Calculated properties

BaMgMnF7 [P2_1/c], (1 2 -1) surface, top layer 4 F, then F, from the bulk band edges; HSE06 hybrid DFT; ionization potential (IP) 8.4 eV
eskolaite (Cr2O3), (10-11) surface, top layer O, then Cr, O and Cr, from the bulk band edges; r2SCAN+U; ionization potential (IP) 6.3 eV
LaMoO4 [C2/c], (1 1 -1) surface, top layer a half-occupied layer of O, then Mo, O, O, La, O, O, La, O, O, Mo, 2 O and Mo, from the bulk band edges; HSE06 hybrid DFT; electron affinity (EA) 4.7 eV
Mg2ZnS3 [Cc], S_Zn, optimal growth conditions for forming the defect; r2SCAN with HSE06 band edges; energy of defect formation with the Fermi level at the gap centre 2.28 eV
SnSb2Te4 [R-3m], (10-110) surface, ending in Te over Sb; r2SCAN+rVV10; half the trace of the surface stress tensor (tensile positive) 0.0 N/m
cubic Mg2Sn, N_Sn, optimal growth conditions for forming the defect; r2SCAN with HSE06 band edges; energy of defect formation with the Fermi level at the gap centre 2.87 eV
chalcopyrite-ordered InGaAs2, V_Ga⁰, μ_Ga at the Ga-rich limit; r2SCAN+rVV10; unrelaxed defect formation energy 4.09 eV
AgGaSSe [I-42d], random solid solution; r2SCAN meta-GGA; mean first-shell distance R for Ag–S pairs 2.55 Å; mean first-shell distance R for Ag–Se pairs 2.66 Å; mean first-shell distance R for Ga–S pairs 2.30 Å; mean first-shell distance R for Ga–Se pairs 2.41 Å
pyrochlore Lu2Sn2O7, V_O, frac. coords [0.41, 0.12, 0.12], Wyckoff symbol 48f; r2SCAN with HSE06 band edges (remark: further charges may be stable); no-phonon line energy for hole trapping by the defect in charge state 0 2.34 eV; lattice relaxation energy for hole capture by the 0 charge state 1.14 eV; mean phonon energy ħω for hole capture at q = 0 45 meV; Huang–Rhys factor (lower bound) for hole capture in the 0 charge state 25.6; classical activation energy for non-radiative capture of a hole by the defect with charge 0 0.32 eV; free-to-bound emission peak (radiative hole capture, initial q = 0) 1.20 eV
CaPd2Ge2 [I4/mmm], (103) surface, ending in Pd over Ge; r2SCAN meta-GGA; workfunction 4.0 eV
Ti5C4N [Immm], (0 0 1) surface, top layer a half-occupied layer of TiN, then TiC; r2SCAN meta-GGA; workfunction 3.1 eV
AlCr5Se8 [F-43m], (1 1 1) surface, top layer Cr, then 4 Se, from the bulk band edges; HSE06 hybrid DFT; ionization potential (IP) 6.7 eV
Hg2Ge2As3P [C2], (0 0 1) surface, top layer Hg, then As and, on the other side, top layer As, then Hg; r2SCAN+rVV10; average surface formation energy 0.69 J m-2; average isotropic surface stress (positive = tensile) 1.5 N/m
CaGa2S4 [Fddd], Li on Ca's site, site 8b at 0.12 0.12 0.62; r2SCAN with HSE06 band edges (remark: further charges may be stable); transition level ε(-/0) measured from the VBM 0.58 eV; transition level ε(-/0) measured down from the CBM 3.37 eV
monoclinic HfO2 [P21/c], La on Hf's site next to Zr on Hf's site; HSE06 hybrid DFT; total magnetization for charge state q = +2 3 Bohr magnetons; total magnetization for charge state q = +1 2 Bohr magnetons; total magnetization for charge state q = 0 1 Bohr magnetons; total magnetization for charge state q = -1 0 Bohr magnetons
β-Ga2O3, nearest-neighbor In_Ga–Sn_Ga pair; HSE06 hybrid DFT; total magnetization for charge state q = +1 0 Bohr magnetons
Mg3CdTe4 [P-43m], N_Te; r2SCAN+rVV10 with HSE06 band edges (remark: further charges may be stable); transition level ε(-/0) measured from the VBM 0.38 eV; transition level ε(-/0) measured down from the CBM 2.37 eV
Ga7AlSb8 [F-43m], O_Sb, 16e site (0.37, 0.37, 0.37); r2SCAN+rVV10 with HSE06 band edges (remark: further charges may be stable); zero-phonon line for electron capture in charge state +1 0.61 eV; relaxation energy E_rel (electron capture, initial charge +1) 0.22 eV; mean phonon energy Eph for capture of an electron by the +1 charge state 16 meV; Huang–Rhys factor S (lower bound, electron capture, q = +1) 13.5; classical electron capture barrier ΔEb (initial charge +1) 0.18 eV; PL peak position for radiative electron capture by the +1 charge state 0.39 eV
LaAlO3 [Cmcm], Cl on O's site, site 8f at 0 0.31 0.09, in the growth that favours it most; r2SCAN with HSE06 band edges (remark: further charges may be stable); energy of defect formation with the Fermi level at the gap centre 1.15 eV
La4Bi2O9 [P1], Cl_O, site 1a: 0.17 0.6 0.58; HSE06 hybrid DFT; transition level ε(-/+) measured from the VBM 2.42 eV; transition level ε(-/+) measured down from the CBM 1.18 eV
SrVHTeO6 [P2_1/c], (0 0 1) surface, top layer O, then O and Sr, from the bulk band edges; r2SCAN meta-GGA; electron affinity (EA) 3.4 eV
Al2(HPO3)3 [P6_3/m], (10-11) surface, top layer H, then O and AlPO; r2SCAN meta-GGA; outward relaxation of surface H atoms relative to the slab center 0.08 Å
Ca2LaAg2Al7 [R-3m], (0001) surface, top layer a half-occupied layer of Al, then Ca; r2SCAN meta-GGA; specific surface energy 1.0 J m-2
zinc-blende CdS [F-43m], interstitial Mo; r2SCAN with HSE06 band edges (remark: further charges may be stable); unpaired electron count at charge +4 2; unpaired electron count at charge +3 3; unpaired electron count at charge +2 4; unpaired electron count at charge +1 5